First-principles data

α-CdSO4
functional: r²SCANh
calculated least direct gap: 5.34 eV